DFT results

crystal & space group & method & result \\
\hline
BaHg4F12 & Im-3m & HSE06 & calculated energy band gap 0.00 eV \\
monoclinic MnGe & C2/m & r²SCAN & density of states at the Fermi level 0.33 per eV per atom \\
orthorhombic ScPtGa$_4$ & Cmcm & r²SCAN & 4p orbital population per Ga atom (occupied states) 2.2; band center ε_4p − E$_F$ of occupied Ga states -4.05 eV \\
orthorhombic AlSbO$_4$ & Pnc2 & r²SCAN & hole eff. mass (c direction) 1.5 m_0; hole effective mass along b 3.0 m_0; m*$_h$,a 7.5 m_0 \\
tetragonal CaMg$_2$Cu & P4/nmm & r²SCAN & magnitude of C$_Q$(Cu) 9.89 MHz; highest nuclear quadrupole resonance frequency of copper 4.95 MHz \\
tetragonal USnN & P4/nmm & r²SCAN & free-carrier plasma energy without interband screening 3.94 eV; minimum unscreened plasma energy over polarizations 1.38 eV; lowest volume plasmon energy E$_p$ 14.91 eV; LSPR quality factor −ε′/ε″ (λ = 633 nm) 0.13; solar absorptance α$_s$ (opaque) 45 %; VLT (10 nm film) 30 % \\
tetragonal Nd$_7$Co$_6$Al$_7$ & P4/mbm & r²SCAN & smallest cobalt–cobalt separation d$_{min}$ 2.34 Å; nearest-neighbour Co–Al distance 2.51 Å; nearest-neighbour Nd–Co distance 2.64 Å; nearest-neighbour Nd–Al distance 3.02 Å \\
monoclinic Tl$_2$AuBr$_5$ & C2/m & HSE06 & calculated energy band gap 1.41 eV \\